Simulation summary

[DFT (PBEsol)] In (I4/mmm), (001) surface, 18.0 Å film: work function φ = 4.02 eV; vs experiment: In (I4/mmm): work function = 4.2 eV